Computed values

crystal, space group, system, method, remark, principal ¹⁷O hyperfine value (smallest in size) [MHz], principal ¹⁷O hyperfine value (middle in size) [MHz], principal ¹⁷O hyperfine value (largest in size) [MHz], core-polarization part of the isotropic ¹⁷O hyperfine coupling [MHz]
alpha-quartz SiO2, P3221, "C on O's site, charge 0, spin 1, about C1 symmetry, nucleus: O with 2 Si at 1.61 to 1.62 Å, 2.73 Å from the atom with the most spin", HSE06 hybrid DFT, -, -9.70, -10.6, -16.5, 1.71
m-hafnium oxide, -, "F substitutional on O neighboring a C substitutional on O, charge 0, spin 1/2, on the O site with 4 Hf at a mean 2.20 Å and the O site with 3 Hf at a mean 2.08 Å, about C1 symmetry, nucleus: O with 3 Hf at 2.04 to 2.16 Å, 2.99 Å from the atom with the most spin", HSE06 hybrid DFT, this charge is never the stable one, -1.90, -2.10, -12.5, 2.72